When Ni3C [Pnma] is calculated with r²SCAN, the density of states within about 0.4 eV of the Fermi level is 0.637 states/eV per atom.